Within HISS, a Si dangling bond (backed by two Si and one O) near the interface of HfO2/SiO2 on Si(001) (model 2) (0.5 Å into the Si from interface 1, the upper (001) face of Si against SiO2, total charge -1, reaction: Si-H + H in a bond of the channel → bare Si + H2) (remark: one path at one site in one model; the bonds that change differ from those named; an end point may not be fully relaxed; the same calculation in HSE06 missed its lab check) is found to have an energy of the transition state relative to the neutral dangling bond alone, H2 in the gas and an electron at the conduction edge of Si of 1.29 eV.